DFT results

MeSH adsorbed on bare Cu(111) (molecular adsorption, coverage 1.14 nm⁻²) was studied in r2SCAN+rVV10, where its shortest bond from adsorbate S to surface Cu equals 2.31 Å, its largest change in S-C bond length on adsorption equals 0.007 Å, its largest change in S-H bond length on adsorption equals 0.006 Å and its largest change in C-H bond length on adsorption equals 0.002 Å.